Q: What does DD-r²SCANH with spin-orbit coupling give for copper aluminum selenide (CuAlSe2) [P-42c]?
A: The calculated band gap is 2.3 eV.
When CuAlSe2 (chalcopyrite, I-42d) is measured, the band gap is 2.7 eV (298 K).

Task: estimate the r²SCAN+rVV10 result for elpasolite ScNaK2F6 [Fm-3m].
Answer: calculated band gap 7.9 eV

Task: estimate the DFT-HSE06 result for lithium beryllium phosphate (LiBePO4) [I-4].
Answer: calculated band gap 8.6 eV

Q: What does DFT-HSE06 give for In2BeAt4 [Fd-3m]?
A: The calculated band gap is 0.8 eV.